Computed values

r2SCAN+rVV10 gives Fm-3m MgO(100) on P63/mmc LiNbO2(0001) a work of separation of 0.847 J/m², a shortest distance across of 1.83 Å and an interface dipole of 0.570 eV. r2SCAN+rVV10 gives Cr (110) grown on FeCo (110) a work of separation of 5.37 J/m², a shortest distance across of 2.54 Å and a contact potential of 0.0929 eV. r2SCAN+rVV10 gives Ta2Si (101) grown on CaO (100) (remark: this method failed a lab check: work of separation) a work of separation of 1.16 J/m². r2SCAN+rVV10 predicts that AgInS2 (110) grown on Bi2TeO6 (110) has a work of separation of 0.991 J/m², a shortest distance across of 2.12 Å and an interface dipole of 0.682 eV. r2SCAN+rVV10 predicts that bilayer PtTeSe (remark: this method failed a lab check: work of separation) has a work of separation of 0.384 J/m². r2SCAN+rVV10 gives Fm-3m SrSe(100) on I4/mcm SrS2(112), fit 2 a work of separation of 0.627 J/m², a shortest distance across of 2.89 Å and an interface dipole of -0.0727 eV. r2SCAN+rVV10 gives cubic CdS (100) grown on cubic SrZrO3 (100), lattice match 2 a work of separation of 1.11 J/m², a shortest distance across of 2.17 Å and an interface dipole of 0.225 eV. r2SCAN+rVV10 predicts that Fm-3m SrO(100) on I4/mmm Ba2ZrS4(001) has a work of separation of 0.652 J/m², a shortest distance across of 2.66 Å and an interface dipole of -1.14 eV.